At the r2SCAN level, LaCo2Al3(110) in Cmcm shows a γ_surf of 1.52 J m⁻².
At the HSE06, as a correction to r2SCAN+rVV10 level, a (100)-oriented surface of copper metavanadate (CuV2O6) in Cmce shows an IP_HSE06 of 9.26 eV and a depth of the HSE06 conduction band edge below the vacuum level at the most stable surface of 6.68 eV.
According to HSEsol, Ba16Ag15Sb15PH in Amm2 has a crystallographic density Dx of 6.48 g/cc and an energy relative to the most stable decomposition products of 26 meV per atom.
At the r2SCAN level, TiW2Cr2Co5Ge5 in Imm2 shows a formation energy per atom of -0.14 eV atom⁻¹.
According to r2SCAN, Zr4Si5Se in Cmcm has a modulus of rigidity (G) of 92 GPa and a modulus of elasticity in tension of 223 GPa.
According to a learned potential, on a structure that the potential relaxed and DFT didn't, NaPt4Si2 in I4/mcm has a MLIP-relaxed volume (no DFT relaxation) of 16.02 Å^3/atom, a ΔEf with both energy and relaxation from an ML potential instead of DFT of -0.446 eV atom⁻¹ and a MLP-predicted formation energy with respect to competing phases for a structure relaxed by the MLP only, without DFT of 153 meV per atom.
At the r2SCAN level, Rb4U5O15 in P4/mmm shows a crystallographic density Dx of 7.39 g/cc, an energy relative to the most stable decomposition products of 19 meV per atom and an E_coh of 6.22 eV atom⁻¹.
According to r2SCAN, Zn2NCl(010) in Pna21 has a γ_surf of 0.82 J m⁻².